DFT results

Compound	Case	Theory	Remark	Result
gas-phase ligand-exchange reaction HfI4 + Ga(CH3)3 → Hf(CH3)I3 + Ga(CH3)2I	-	ωB97M-V//ωB97X-D3(BJ)	not checked against measurements	reaction enthalpy at 298 K 10.9 kJ/mol; Gibbs energy of reaction at 100 °C and 1 bar 0.8 kJ/mol; Gibbs energy of reaction at 200 °C and 1 bar -2.8 kJ/mol; Gibbs energy of reaction at 300 °C and 1 bar -6.6 kJ/mol; Gibbs energy of reaction at 400 °C and 1 bar -10.5 kJ/mol
gas-phase ligand exchange Ti(N(CH3)2)3Cp + AlH3 → TiH(N(CH3)2)3 + AlH2Cp	-	ωB97M-V//ωB97X-D3(BJ)	not checked against measurements	reaction enthalpy at 298 K 58.4 kJ/mol; Gibbs energy of reaction at 100 °C and 1 bar 42.0 kJ/mol; Gibbs energy of reaction at 200 °C and 1 bar 37.7 kJ/mol; Gibbs energy of reaction at 300 °C and 1 bar 33.5 kJ/mol; Gibbs energy of reaction at 400 °C and 1 bar 29.2 kJ/mol
the gas-phase silylation HfF4 + SiHCl3 → Hf(SiCl3)F3 + HF	-	r2SCAN-D4//ωB97X-D3(BJ)	not checked against measurements; an atom bridges the metal and another atom in the product	reaction enthalpy at 298 K 220.3 kJ/mol
gas-phase ligand exchange Ru(MeCp)2 + AlCl3 → Ru(MeCp)Cl + Al(MeCp)Cl2	-	PW6B95-D3(BJ)//ωB97X-D3(BJ)	not checked against measurements	reaction enthalpy at 298 K 229.6 kJ/mol
the gas-phase ligand exchange Co(acac)2 + Si2H6 → CoH(acac) + CH3C(O)CHC(CH3)OSiH2SiH3	acac: acetylacetonate	PBE0-D3(BJ)//ωB97X-D3(BJ)	not checked against measurements	reaction enthalpy at 298 K 159.3 kJ/mol
gas-phase ligand exchange Ru(acac)2(CO)2 + Al(CH3)3 → Ru(acac)(CH3)(CO)2 + Al(acac)(CH3)2	acac: acetylacetonate	PW6B95-D3(BJ)//ωB97X-D3(BJ)	not checked against measurements	reaction enthalpy at 298 K -146.7 kJ/mol
gas-phase insertion TiCpCl3 + SiF2 → Ti(SiClF2)CpCl2	-	ωB97M-V//ωB97X-D3(BJ)	this method missed its lab check on transition metals' reaction enthalpies	reaction enthalpy at 298 K -105.7 kJ/mol; Gibbs energy of reaction at 100 °C and 1 bar -35.9 kJ/mol; Gibbs energy of reaction at 200 °C and 1 bar -16.2 kJ/mol; Gibbs energy of reaction at 300 °C and 1 bar 3.5 kJ/mol; Gibbs energy of reaction at 400 °C and 1 bar 23.1 kJ/mol
the gas-phase ligand exchange GeH(CH3)3 + Al(CH3)3 → Ge(CH3)4 + AlH(CH3)2	-	ωB97M-V//ωB97X-D3(BJ)	not checked against measurements	reaction enthalpy at 298 K 10.6 kJ/mol; Gibbs energy of reaction at 100 °C and 1 bar 13.5 kJ/mol; Gibbs energy of reaction at 200 °C and 1 bar 14.0 kJ/mol; Gibbs energy of reaction at 300 °C and 1 bar 14.3 kJ/mol; Gibbs energy of reaction at 400 °C and 1 bar 14.6 kJ/mol